formula & space group & functional & result \\
\hline
zirconium nitride fluoride & P21/c & r²SCAN & electrons per atom (filled shells, Zr 4d) 1.9; band centre from the valence band top (filled shells, Zr 4d) -3.45 eV; electrons per atom (filled shells, N 2p) 4.1; band centre from the valence band top (filled shells, N 2p) -2.37 eV; electrons per atom (filled shells, F 2p) 5.6; band centre from the valence band top (filled shells, F 2p) -5.85 eV \\
CaMgGa6 & Pmm2 & r²SCAN & electrons per atom (filled shells, Ga 4s) 1.2; band centre from the Fermi level (filled shells, Ga 4s) -6.16 eV; electrons per atom (filled shells, Ga 4p) 2.3; band centre from the Fermi level (filled shells, Ga 4p) -3.66 eV \\
C9H18S2Te & P21 & r2SCAN+rVV10 & electrons per atom (filled shells, C 2p) 3.3; band centre from the valence band top (filled shells, C 2p) -5.98 eV; electrons per atom (filled shells, H 1s) 0.7; band centre from the valence band top (filled shells, H 1s) -6.01 eV; electrons per atom (filled shells, Te 5s) 1.8; band centre from the valence band top (filled shells, Te 5s) -9.91 eV \\
Cr3Li4MnO16P4 & Pm & r2SCAN+U & electrons per atom (filled shells, O 2p) 5.1; band centre from the valence band top (filled shells, O 2p) -5.88 eV \\
CCo2Ge2Sr2 & C2/m & r²SCAN & electrons per atom (filled shells, C 2p) 3.4; band centre from the Fermi level (filled shells, C 2p) -3.71 eV \\
Ba2F12SrZn3 & R-3m & r²SCAN & electrons per atom (filled shells, Ba 5p) 5.9; band centre from the valence band top (filled shells, Ba 5p) -10.06 eV; electrons per atom (filled shells, Zn 3d) 10; band centre from the valence band top (filled shells, Zn 3d) -2.98 eV; electrons per atom (filled shells, F 2p) 5.8; band centre from the valence band top (filled shells, F 2p) -2.57 eV \\
Al8Eu3La & R3m & r²SCAN & electrons per atom (filled shells, Eu 4f) 6.8; band centre from the Fermi level (filled shells, Eu 4f) -0.42 eV; electrons per atom (filled shells, Al 3p) 2.1; band centre from the Fermi level (filled shells, Al 3p) -2.81 eV \\
Nb6RhW & Pm-3 & r²SCAN & electrons per atom (filled shells, Nb 4d) 4.2; band centre from the Fermi level (filled shells, Nb 4d) -2.05 eV; electrons per atom (filled shells, W 5d) 4.9; band centre from the Fermi level (filled shells, W 5d) -1.97 eV; electrons per atom (filled shells, Rh 4d) 8.1; band centre from the Fermi level (filled shells, Rh 4d) -3.06 eV \\
La2Sn2Sr & P4/mbm & r²SCAN & electrons per atom (filled shells, La 5d) 2.2; band centre from the Fermi level (filled shells, La 5d) -1.65 eV; electrons per atom (filled shells, La 4f) 0.1; band centre from the Fermi level (filled shells, La 4f) -0.95 eV; electrons per atom (filled shells, Sn 5s) 1.5; band centre from the Fermi level (filled shells, Sn 5s) -6.84 eV \\
AuCuMnRh & I-4m2 & r²SCAN & electrons per atom (filled shells, Au 5d) 9.7; band centre from the Fermi level (filled shells, Au 5d) -5.04 eV \\
MgPd4Ta & C2/m & r²SCAN & electrons per atom (filled shells, Ta 5d) 3.8; band centre from the Fermi level (filled shells, Ta 5d) -2.81 eV; electrons per atom (filled shells, Pd 4d) 9.4; band centre from the Fermi level (filled shells, Pd 4d) -3.10 eV \\
Au3CaGa3 & P21/m & r²SCAN & electrons per atom (filled shells, Au 5d) 9.6; band centre from the Fermi level (filled shells, Au 5d) -5.02 eV; electrons per atom (filled shells, Ga 4s) 1.4; band centre from the Fermi level (filled shells, Ga 4s) -6.23 eV; electrons per atom (filled shells, Ga 4p) 2.3; band centre from the Fermi level (filled shells, Ga 4p) -3.59 eV \\